First-principles data

Crystal & System & Method & Remark & ΔEB(O 1s) with respect to the pristine-film O average [eV] \\
\hline
a-InGaZnO4 model prepared by cooling at 270 K/ps & O atom (neighbours Ga at 1.77 Å (which has 4 O), Ga at 1.79 Å (4 O); 2.89 Å from the defect) at an O vacancy holding one H (charge -1; as H on metal; the missing O was bonded to 2 In and 2 Ga; nearest metals Ga at 1.8 Å, Ga at 2.3 Å, In at 2.5 Å, Zn at 3.4 Å and In at 3.5 Å) & HSE06 ΔSCF on r2SCAN geometries & not checked against measurements; a learned potential made the glass; the structure isn't a minimum in HSE06; it may ionize in a larger cell; metals trap two of the electrons, and in HSE06 such forms are almost never as stable as charge +1; includes a lasting rearrangement of the glass; without the cell's charged background, about 0.2 eV higher per unit of positive charge & -0.48 \\